Calculated properties

[r2SCAN-L] Ti2Ta2C3 (C2/m) (remark: doubtful: it includes the strain energy of another functional's geometry): formation energy = -0.86 eV per atom